DFT results

Crystal & Symmetry & System & Functional & Remark & Result \\
\hline
Cd$_{2}$PI & No. 156 & - & PET-MAD-S 1.6 (machine-learned potential) & - & enthalpy of formation -0.38 eV per atom \\
BiIn & No. 129 & (001) facet, 4.9 Å thin film & GGA-PBEsol & doubtful & density of states N(E) averaged over approximately E$_{F}$ ± 0.2 eV 0.319 states/eV per atom \\
BAlN2 & P3m1 & - & PBE+D3(BJ) & - & calculated direct band gap 5.001 eV \\
PbSiC$_{2}$ & No. 156 & Al on the Si site (site 2 of 3), 1 out of 9 & r²SCAN & doubtful & total spin moment m$_{s}$ of the cell 0.250 μB; maximum site-projected spin moment 0.035 μB \\
SnGe4Si & Imm2 & (100) surface, 8.2 Å film, hydrogen-capped & GGA-PBE & - & ionization energy 4.45 eV \\
Al$_{4}$CuRu & No. 166 & - & GGA-PBEsol & - & density of states N(E) averaged over approximately E$_{F}$ ± 0.4 eV 0.403 states/eV per atom \\
Ge$_{2}$SiN$_{4}$ & No. 160 & - & r²SCAN & doubtful: it includes the strain energy of another functional's geometry & enthalpy of formation -0.37 eV per atom \\
PdPTe & No. 8 & (010) facet, 7.3 Å thin film & MACE-MPA-0 (machine-learned potential) & doubtful & surface energy per unit area 0.35 J/m2 \\
ordered Hf$_{0.5}$Ti$_{0.5}$O$_{2}$ & No. 18 & - & vdW-DF-cx & - & calculated direct band gap 2.714 eV \\
ordered GaSb$_{0.25}$As$_{0.75}$ & No. 215 & - & LDA & - & V/N 23.6 Å³ per atom \\
rutile VO$_{2}$ & - & (001) facet, 5.6 Å thin film & AM05 & - & magnetization M 0.33 μ_B/atom \\
ordered Ge$_{0.5}$Si$_{2.5}$N$_{4}$ & No. 166 & neutral Ge-on-Si antisite defect (4-fold site), 28 atoms per supercell & GGA-PBE & - & calculated largest gap near E$_{F}$ 2.570 eV; calculated HOMO-LUMO energy gap ΔE$_{HL}$ 2.570 eV \\